Crystal & Space group & System & Functional & Remark & Isotropic part of the ²⁵Mg hyperfine tensor [MHz] & b(²⁵Mg) = (A∥ − a)/2 [MHz] \\
\hline
magnesia & No. 225 & iron replacing magnesium (Fe$_\text{Mg}$), charge +2, spin 2, about D4h symmetry, nucleus: Mg with 6 O at 2.05 to 2.16 Å, 3.01 Å from the atom with the most spin, mean of 8 alike & r2SCAN on HSE06 geometries & the isotropic part lacks core polarization & -0.17 & -0.18 \\